First-principles data

| Compound | System | Functional | Remark | Result |
|---|---|---|---|---|
| Langmuir–Hinshelwood step HI* + O* → OH* + I* on Al/Ir-terminated IrAl(110) | - | r²SCAN+rVV10//rev-vdW-DF2 | the same calculation in rev-vdW-DF2 missed its lab check; the top lies below the separated reactants or products | activation energy relative to the separately adsorbed reactants -0.07 eV |
| the aqueous reaction S(O)2(OH)(OOH) + Si(OH)(SiH3)3 → H2SO4 + Si(OH)(SiH3)2(OSiH3) | undissociated molecules at 1 mol/L in pure water, no explicit solvent | PBE0-D3(BJ)/SMD//B3LYP-D4 | checked against only a few measurements | Gibbs free energy change for the reaction at 25 °C -511.4 kJ/mol |
| GeCl4 adsorbed on bare C54-TiSi2(001) | coverage 0.64 per nm², reacted: split into Ge (on Si) and 4 × Cl (on Ti), 4 Ge-Cl bonds opened | r²SCAN+rVV10 | not checked against measurements; the thin slab distorts; the surface is metastable, as it has a lower form | ΔE$_{ads}$, reactive, from the gas phase (exothermic < 0) -6.51 eV |
| lone gold adatom on suspended monolayer 1H-MoTe$_2$ with one oxygen dopant replacing an Te atom of the upper face | - | rev-vdW-DF2 on r²SCAN+rVV10 geometries | not checked against measurements | through-sheet diffusion barrier from above, starting at the landing site 1.65 eV; E$_b$(bottom→top) through the sheet, referenced to the landing site 1.72 eV |
| phosphorus on the Ni sublattice at the Σ3 (111)[1-10] symmetric tilt grain boundary in NiAl with the CsCl structure | solute coverage of 3.52 nm⁻² | r²SCAN + Landauer transport | this method missed its lab check on pure metals' clean boundaries; may not be converged | excess specific resistance relative to the clean boundary 0.456 fΩ m²; area-normalized resistance 1.16 fΩ m²; average probability of electron reflection 55.6 %; areal Landauer conductance 0.4808 ×10¹⁵ S/m² |
| Mg + In system (two neutral atoms in free space) | lowest electronic state found, relative to the separated-atom limit | scalar-relativistic CCSD(T) | not checked against measurements | energy relative to the separated atoms at R = 1.1 Å 66.66 eV; energy relative to the separated atoms at R = 1.2 Å 43.94 eV; energy relative to the separated atoms at R = 1.3 Å 29.82 eV; energy relative to the separated atoms at R = 1.4 Å 20.75 eV; energy relative to the separated atoms at R = 1.5 Å 14.76 eV; energy relative to the separated atoms at R = 1.6 Å 10.67 eV |
| rutile tin dioxide | In hopping between interstitial positions, path: the lowest for long-range travel along one line, charge +3 | DFT-PBEsol | not checked against measurements | migration barrier 0.34 eV |
| NiSi2 | A step (close-packed, with a square microfacet) on the (111) surface, fluorite structure, unreconstructed, terrace ending in a whole Si-Ni-Si layer, one layer high, from the vicinal (112) surface with terraces 8.8 Å wide, second lowest-energy edge termination in PBEsol at midway chemical potentials, whose least coordinated atom is Si with 5 neighbours, with 1 more Si atom per period than the crystal and its terraces would have | r²SCAN+rVV10 on rescaled PBEsol geometries | rough, as it depends on the slab's thickness; such dipoles came out smaller than the few measured ones | dipole moment per step-edge period μ$_{step}$ (positive for a work function decrease) -0.134 D |